Calculated properties

When wurtzite-type GaN with zinc substituted on 8.33% and zirconium on 8.33% of the cation sites (stress-free, Ga40Zn4Zr4N48 SQS supercell, one configuration) is calculated with HSE06 (remark: this method missed its lab check), the computed band gap (counting any defect levels) is 2.9 eV.
When the Al termination of CsCl-type NiAl(111) with atomic C adsorbed at a coverage of one atom per cell (lateral cell area of 128 Å²) is calculated with r2SCAN (remark: not checked against measurements), the fraction of reflected electrons that keep their in-plane wavevector is 0.53 and the fraction of electrons reflected into another band is 0.13.
We ran transition-state theory on r²SCAN+rVV10 on the reaction HfCp(NMe2)3 → C11H22HfN3* + H* (by C-H scission; HfCp(NMe2)3 = (cyclopentadienyl)tris(dimethylamido)hafnium) at a full inhibitor layer of aniline (bound by aniline → C6H6N* + ½ H2; 1.9 per nm²), less one molecule per cell, on bare (0001) face of ruthenium (1.57 nm² surface unit cell, gas-phase pressure of 10 Pa) (remark: not checked against measurements; with estimated vibrations) and found that its Arrhenius activation energy of the reaction from the adsorbed state (250 °C) is 0.46 eV, its log10 of the prefactor of the reaction from the adsorbed state in s⁻¹ (250 °C) is 13.1, its log10 of the rate constant of the reaction from the adsorbed state in s⁻¹ (250 °C) is 8.7, its log10 of the reverse rate constant in s⁻¹ (250 °C) is 2.4 and its log10 of the reaction probability per collision (250 °C) is 0.0.
When monoclinic Nb-Rh compound NbRh (P2/m) (r²SCAN meta-GGA geometry, axes labelled c, a, b from longest to shortest) is calculated with PBEsol + Boltzmann transport with a constant mean free path (remark: not checked against measurements; the lattice has imaginary phonons at 295 K in one or more functionals), the transverse orbital magnetoresistance Δρ/ρ (averaged over three axes, with field times mean free path at 100 T nm) is 2.1 %, the transverse orbital magnetoresistance Δρ/ρ (averaged over three axes, with field times mean free path at 1000 T nm) is 50 %, the longitudinal orbital magnetoresistance Δρ/ρ (averaged over three axes, with field times mean free path at 100 T nm) is 0.79 % and the longitudinal orbital magnetoresistance Δρ/ρ (averaged over three axes, with field times mean free path at 1000 T nm) is 17 %.